DFT results

hybrid DFT (HSE06) run on LiRaAgAs2 [I-4m2], Sb substituting for As, 1 in 10 finished: density of states N(E) averaged over approximately E_F ± 0.4 eV = 0.092 states/eV per atom
DFT (PBEsol) run on Co-Ni-Cu-Al compound CoNi3CuAl5 [#99] finished: density of states N(E) averaged over approximately E_F ± 0.4 eV = 0.416 states/eV per atom, electron spin polarization in an energy window around E_F = 3.13 %, largest on-site spin moment = 0.371 Bohr magnetons
hybrid DFT (HSE06) run on LaYRuPd [F-43m], Co substituting for Ru, 1 in 8 finished: density of states N(E) averaged over approximately E_F ± 0.4 eV = 0.418 states/eV per atom
r²SCAN+SOC run on yttrium boride (YB6) [#221], point defect Sn_Y, 1 out of 8 finished: density of states N(E) averaged over approximately E_F ± 0.4 eV = 0.123 states/eV per atom
r²SCAN+D3(BJ)-ATM run on Ti4ZnInN2 [P-6m2] finished: density of states N(E) averaged over approximately E_F ± 0.4 eV = 0.440 states/eV per atom
r²SCAN+D3(BJ)-ATM run on Hf-Ta-Pd compound HfTaPd6 [#194] finished: density of states N(E) averaged over approximately E_F ± 0.4 eV = 0.307 states/eV per atom
DFT (r2SCAN) run on Ir-Co-Pt compound Ir3Co4Pt [#99], point defect Zn_Ir (site 2 of 3), 8.33% Zn doping finished: density of states N(E) averaged over approximately E_F ± 0.4 eV = 1.026 states/eV per atom, electron spin polarization in an energy window around E_F = -32.25 %, net spin magnetic moment per cell = 38.86 Bohr magnetons, largest on-site spin moment = 2.110 Bohr magnetons
hybrid DFT (HSE06) run on scandium zirconium tin carbide (ScZrSnC) [#187], point defect P_C, 1 out of 8 finished: density of states N(E) averaged over approximately E_F ± 0.4 eV = 0.280 states/eV per atom